Simulation summary

CaB<sub>2</sub>O<sub>4</sub>(I), (102) facet | r2SCAN+rVV10 | γ<sub>surf</sub>: 0.73 J m⁻²
(101)-oriented Tm<sub>2</sub>Hg surface (I4/mmm, No. 139) | r2SCAN+rVV10 | γ<sub>surf</sub>: 1.37 J m⁻²
(110)-oriented PbLa<sub>2</sub>S<sub>4</sub> surface (I-42d, No. 122) | r2SCAN+rVV10 | γ<sub>surf</sub>: 0.82 J m⁻²
K2SbO2(PO4) (Pnma), (001) surface | r²SCAN | γ<sub>surf</sub>: 0.21 J m⁻²
HoPtSb (F-43m), (210) surface | r2SCAN+rVV10 | γ<sub>surf</sub>: 1.58 J m⁻²
(100)-oriented SrBi<sub>2</sub>O<sub>4</sub> surface (C2/m, No. 12) | r2SCAN+rVV10 | γ<sub>surf</sub>: 0.18 J m⁻²
Mn7(PO4)6 (P-1), (001) surface | r²SCAN | γ<sub>surf</sub>: 0.49 J m⁻²
(210)-oriented Al<sub>5</sub>Se<sub>8</sub> surface (F-43m, No. 216) | r²SCAN (remark: perhaps lowered by a distortion) | γ<sub>surf</sub>: 0.19 J m⁻²